| compound | system | theory | remark | ¹⁷O isotropic hfcc [MHz] | oxygen-17 principal hyperfine parameter A of smallest magnitude [MHz] | intermediate-magnitude principal component of the oxygen-17 hyperfine interaction [MHz] | oxygen-17 principal hyperfine parameter A of largest magnitude [MHz] |
|---|---|---|---|---|---|---|---|
| amorphous-phase InGaZnO$_4$ | O atom (neighbours Ga at 1.94 Å (which has 3 O), Zn at 1.97 Å (4 O), In at 2.12 Å (5 O), Zn at 2.14 Å (4 O); 3.43 Å from the defect) at an O vacancy holding one H (charge 0; as H on metal; the missing O was bonded to 1 Ga and 2 Zn; nearest metals Ga at 1.9 Å, Zn at 1.9 Å, Zn at 2.2 Å, Zn at 3.4 Å and Ga at 3.8 Å) | r2SCAN meta-GGA | not checked against measurements; a learned potential made the glass; it may ionize in a larger cell; this form is never the stable one in HSE06 | -118 | -107 | -107 | -139 |